DFT results

La2Pt2Zn (Immm, No. 71)
functional: PBEsol
bulk modulus K: 103 GPa

TiVAlN (P-6m2, No. 187)
functional: PBEsol
bulk modulus K: 177 GPa

Ag9Pt (P4/mmm, No. 123)
functional: PET-OMat-S (machine-learned potential)
bulk modulus K: 97 GPa

Sr2ZnAl3 (Cm)
functional: PET-OMat-S (machine-learned potential)
bulk modulus K: 39 GPa

Li2BaCaSb2 (P-3m1)
functional: optB88-vdW
bulk modulus K: 36 GPa

GaAlBP3 (Imm2)
functional: PBEsol
bulk modulus K: 104 GPa

Ir2ZnGe (Fm-3m)
functional: PBEsol
bulk modulus K: 244 GPa

ordered ZrPtSn0.5Si0.5 (R3m, No. 160)
functional: PET-OMat-S (machine-learned potential)
bulk modulus K: 143 GPa

RhCu2Al (P4/mmm, No. 123)
functional: PBEsol
bulk modulus K: 185 GPa

Ti3MoCu2 (P-3m1, No. 164)
functional: PET-OMat-S (machine-learned potential)
bulk modulus K: 138 GPa

Zr8AgAuGa2 (P422, No. 89)
functional: MACE-MPA-0 (machine-learned potential)
bulk modulus K: 93 GPa

Pt4Pb (I4/m)
functional: PET-MAD-S 1.6 (machine-learned potential)
bulk modulus K: 170 GPa

Cs2AlBr5 (P4/mmm, No. 123)
functional: PBEsol
bulk modulus K: 11 GPa

CsKSe (P4/nmm)
functional: PET-OMAD-S (machine-learned potential)
bulk modulus K: 15 GPa

AgHg2TlTe4 (I-42m)
functional: PBEsol
bulk modulus K: 41 GPa

Mg2LaHgP3 (P63/mmc, No. 194)
functional: PBEsol
bulk modulus K: 64 GPa